Simulation summary

According to DFT (PBE), diiron phosphide (P4/nmm) has a lattice constant a of 3.464 Å and a lattice constant c of 5.709 Å.

At the DFT (r2SCAN) level, a sheet of r-BN (R3m) (2 layers) (remark: doubtful) shows an ionization energy of 6.09 eV.

At the DFT (PBEsol) level, vanadium on the Mo site in WMoSi4 (Fddd) (1 in 4) shows a lattice constant a of 6.377 Å, a lattice constant b of 6.375 Å, a lattice constant c of 15.64 Å, a mean distance from the doped site to its 10 nearest neighbours of 2.573 Å and a change in volume per atom of -0.701 %.

According to DFT (PBEsol), a Ge_Ga center in IGZO (R3m) (1 in 4) has a lattice constant a of 3.335 Å, a lattice constant c of 25.75 Å, a mean distance from the doped site to its 5 nearest neighbours of 1.881 Å and a change in volume per atom of 1.193 %.

According to DFT (PBE), TaVTi2O8 (Immm) has a volume of 10.9 Å³/atom.

At the DFT (PBEsol) level, a neutral Mn_Mg center (site 2 of 2) in Mg3Mn2O5 (C2/m) (30-atom cell, from the pure elements) (remark: not the ground state; doubtful) shows a formation energy of 3.31 eV.

At the rigid-ion Morse (force field) level, Mg2SnGeO6 (R3) shows a transverse speed of sound in a polycrystal of 4.044 km/s and an elastic Debye temperature of 612.5 K.

According to DFT (PBE), a (100)-oriented surface of gallium bismuthide (P4/nmm) (9.3 Å film) has a mean distance to the nearest neighbour of 2.884 Å, a distance between the film's outermost nuclei of 6.922 Å and a shortest distance between two atoms of 2.850 Å.